Simulation summary

crystal, symmetry, theory, remark, enthalpy of mixing ΔH_mix from the Cmce end members Ba2CuF6 and Ba2CrF6 [meV atom⁻¹]
Ba4CrCuF12, C2/m, HSE06, doubtful: the cell and its end members may not have kept one structure, -46.62